Simulation summary

Task: estimate the r²SCAN result for an O atom (neighbours Ga at 1.81 Å (which has 4 O), Zn at 1.86 Å (3 O), Zn at 2.03 Å (4 O); 3.14 Å from the defect) at an O vacancy (charge 0; the missing O was bonded to 1 In, 1 Ga and 1 Zn; nearest metals In at 1.6 Å, Ga at 1.7 Å, Zn at 2.2 Å, Zn at 3.0 Å and Ga at 3.6 Å) in InGaZnO4 (amorphous) (remark: not checked against measurements; a learned potential made the glass; with the core hole its sign may differ).
Answer: O 1s binding energy shift in the initial-state approximation, relative to the O mean in the pristine film -0.22 eV and initial-state O 1s core-level shift (CLS) from the same atom's binding energy in the pristine structure 0.23 eV